Calculated properties

DFT (r2SCAN) run on Mg2PdPt6 (P42/mnm) finished: bare intraband plasma frequency ħω_p = 3.01 eV, lowest of the three principal unscreened plasma energies = 2.86 eV, localised surface plasmon Q factor (−ε1/ε2) for 633 nm light = 0.32, αs (opaque sample) = 33 %, visible light transmittance of a 10 nm film = 15 %, spectral width of the hyperbolic regime = 0.00 eV